DFT results

Fe2Ir5Ni2 (C2/m), (001) surface, 11.1 Å film by r2SCAN (remark: not the ground state) -> net spin moment 0.8 μ_B/atom
L12 InPt3 (#221), Au_In, 1 in 8 by HSE06 -> density of states within about 0.4 eV of the Fermi energy 0.621 states/eV per atom